Calculated properties

| Crystal | Symmetry | Case | Method | Remark | Result |
|---|---|---|---|---|---|
| gaseous NO | - | name: nitric oxide | ωB97M-V without VV10//ωB97X-D3(BJ) | not checked against measurements | static isotropic electronic polarizability α_iso 1.73 Å3 |
| molybdenum disilicide (MoSi2) | I4/mmm | freestanding [110]-oriented nanowire, 0.95 nm in diameter,, 24 atoms per repeat, as Mo8Si16, 300 K, current along the wire | PBEsol + non-self-consistent spin-orbit coupling on rescaled r2SCAN geometries | not checked against measurements; partly reconstructed from the ideal cut; functionals differ widely on its moments; the k-mesh may miscount a channel | ballistic conductance 3.83 G₀; ballistic conductance per unit area 0.421 ×10¹⁵ S/m²; area-normalized ballistic conductance relative to bulk 3.48; bulk-normalized conductivity (CRTA, same τ as bulk) 1.31 |